{"compound": "monoclinic ZrO2", "space_group": "P2_1/c, No. 14", "system": "(N_O–Ge_Zr) defect complex, charge 0, spin 1/2, on the O site with 3 Zr at a mean 2.09 Å, about C1 symmetry, nucleus: Zr with 6 O at 2.03 to 2.27 Å and 1 N at 2.28 Å, 2.28 Å from the atom with the most spin", "method": "r²SCAN on HSE06 geometries", "remark": "this charge is never the stable one", "quadrupole coupling eQVzz/h of ⁹¹Zr [MHz]": 26.4, "net spin on the atom (in its Voronoi cell) [electrons]": -0.006}